Computed values

1. amorphous HfO2 and amorphous SiO2 between TiN(001) electrodes with 1.7 more O per nm², added O atom (bonded to 1 Ti at 1.70 Å and 1 Si at 1.81 Å with an angle of 160°; 2.0 Å into the amorphous SiO2 from the electrode's outer plane) at interstitial O (2.0 Å into the amorphous SiO2 from the electrode's outer plane) in a stack: PBEsol ΔSCF on r²SCAN geometries (remark: atoms' shifts narrowly missed their lab check; one small model of the interface; the shift's zero is unsure by a few tenths of an eV; includes this model's interface dipole) O 1s CLS vs. the mean BE 3–5.5 Å from the metal in defect-free a-HfO₂ -1.59 eV, initial-state contribution to the O 1s core-level shift relative to the average line 3 to 5.5 Å from the metal in defect-free amorphous HfO₂ -1.09 eV, final-state contribution to the O 1s core-level shift relative to the average line 3 to 5.5 Å from the metal in defect-free amorphous HfO₂ -0.50 eV
2. SiO2 on Si(001) under 1.5% biaxial compression, O atom (bonded to 2 Si at 1.63 to 1.69 Å with an angle of 117°; 3.3 Å from the defect's centre; 0.5 Å into the Si from the interface) at a Si dangling bond (backed by three Si, a model of the Pb1 centre) (charge 0; spin moment 1 μB; 1.0 Å into the Si from the interface) in a stack: HSE06 ΔSCF (remark: atoms' shifts narrowly missed their lab check; one small model of the interface; the mean of any spin-split line) change in the same atom's O 1s binding energy on introducing the defect -0.01 eV
3. m-phase HfO₂(001) on an amorphous SiO₂ layer, O atom (bonded to 2 Hf at 1.93 to 1.96 Å with an angle of 121°; 5.2 Å from the defect's centre; 0.3 Å into the monoclinic HfO2 from the interface) at interstitial H (charge -1; 1.3 Å into the amorphous SiO2 from the interface) in a stack: HSE06 ΔSCF (remark: atoms' shifts narrowly missed their lab check; one small model of the interface) O 1s XPS chemical shift from the mean line inside the monoclinic HfO₂ layer of the defect-free stack -1.08 eV
4. sapphire (aluminium oxide), substitutional iridium impurity at the aluminum site, charge 0, atom: O with 3 Al at 1.84 to 2.02 Å and 1 Ir at 2.04 Å, 2.0 Å from the defect: r²SCAN ΔSCF (remark: such values missed their lab check) O 1s core-level shift (CLS) referenced to the ideal bulk crystal 0.18 eV, initial-state O 1s binding-energy shift with respect to the pristine crystal 0.61 eV, final-state contribution to the O 1s core-level shift relative to the perfect crystal -0.43 eV
5. amorphous InGaZnO_x (In/Ga/Zn molar ratio 2/2/1), O atom (of a hydroxyl; neighbours Ga at 1.89 Å (which has 4 O), In at 2.17 Å (6 O); H at 0.994 Å; 0.99 Å from the defect) at interstitial H (charge +1; as a hydroxyl; nearest metals Ga at 2.4 Å, In at 2.5 Å, Ga at 2.7 Å, Ga at 2.8 Å and In at 3.2 Å): LAK ΔSCF on r²SCAN geometries (remark: a learned potential made the glass; without the cell's charged background, about 0.2 eV higher per unit of positive charge) O 1s XPS binding energy shift vs. the mean over O atoms in the defect-free film 1.13 eV
6. amorphous InGaZnO₄ with 6.9 OH groups/nm², O atom (in C10H14InO4; bonded to C and In; accepting an H bond from O; one of 4 alike) of the adsorbed product of the step O-H* + In(acac)3 → O-In(acac)2* + Hacac, coverage = 0.86/nm2: HSE06 ΔSCF on r²SCAN+rVV10 geometries (remark: not checked against measurements; one small patch, and a learned potential made the glass; the surface is metastable, as it has a lower form; the product may have lower forms) core-level O 1s binding-energy shift (relative to O bonded to C and In in gaseous In(acac)3) -0.29 eV
7. clean NiSi(010) surface (indexed in Pnma with b as the shortest axis), O atom (bonded to Mo, and to Si of the surface) of intact adsorbed MoOCl4, coverage = 0.89/nm2: RPBE ΔSCF on r²SCAN+rVV10 geometries (remark: not checked against measurements; the thin slab distorts; the surface is metastable, as it has a lower form; at best metastable, as a reacted form is lower) O 1s CLS vs. Mo-bonded O in gas-phase MoOCl₄ (WF of the adsorbate-free surface added) -3.83 eV
8. amorphous Al2O3 on amorphous InGaZn4O7, O atom (bonded to 2 Al at 1.73 to 1.78 Å and 1 Zn at 1.91 Å; 2.9 Å from the defect's centre; 0.8 Å into the amorphous Al2O3 from the interface) at an O vacancy with added 2 H (charge +2; 0.1 Å into the amorphous Al2O3 from the interface) in a stack: r²SCAN ΔSCF on HSE06 geometries (remark: atoms' shifts narrowly missed their lab check; one small model of the interface; includes a wider rearrangement of the stack; atoms move off their sites; includes this model's interface dipole) ΔEB(O 1s) referenced to the average line position inside the a-InGaZn₄O₇ layer without the defect 0.90 eV